Simulation summary

Q: What does r²SCAN+rVV10 give for a W atom (in F4W; bonded to 4 F, and to W of the surface) of the adsorbed product of the step WF5* → WF4* + F* (earlier: WF6 dissociates at its bond to F) on W(110) (clean surface) (coverage 0.88 × 10¹⁴ cm⁻²) (remark: the product may have lower forms)?
A: The shortest W–F bond length is 1.85 Å, the longest W–F bond length is 1.99 Å, the distance from W to the surface W atom it is bonded to is 2.51 Å and the z coordinate relative to the highest non-hydrogen atom of the slab without adsorbate is 2.1 Å.